Ge4As2Te7(0001) (R-3m)/RbHoSe2(0001) (R-3m) junction by r2SCAN+rVV10 -> ideal work of separation 0.299 J m-2, shortest film–substrate distance 3.82 angstrom, interface dipole barrier 2.52 eV
HfSiO4(101) (I41/amd)/Si(110) (Fd-3m) junction, lattice match 2 by r2SCAN+rVV10 -> ideal work of separation 0.976 J m-2, shortest film–substrate distance 1.75 angstrom, interface dipole barrier -0.898 eV
CdS(11-20) (P63mc)/Ba2ZrS4(001) (I4/mmm) junction by r2SCAN+rVV10 -> ideal work of separation 0.887 J m-2, shortest film–substrate distance 2.63 angstrom, interface dipole barrier 2.07 eV
TiN(100) (Fm-3m)/MgO2H2(0001) (P-3m1) junction by r2SCAN+rVV10 (remark: this method failed a lab check: work of separation) -> ideal work of separation 0.623 J m-2
Cmcm YGe3(021) on F-43m SiGe(110) by r2SCAN+rVV10 (remark: this method failed a lab check: work of separation) -> ideal work of separation 1.77 J m-2
ZnS(110) (F-43m)/CsS(011) (Immm) junction by r2SCAN+rVV10 -> ideal work of separation 0.204 J m-2, shortest film–substrate distance 3.55 angstrom, interface dipole barrier 0.762 eV
P63/mmc Ru(0001) on P4/nmm BaHI(001) by r2SCAN+rVV10 (remark: this method failed a lab check: work of separation) -> ideal work of separation 0.805 J m-2
KMgF3(110) (Pm-3m)/GaAs(110) (F-43m) junction, lattice match 2 by r2SCAN+rVV10 -> ideal work of separation 0.774 J m-2, shortest film–substrate distance 2.06 angstrom, interface dipole barrier -1.46 eV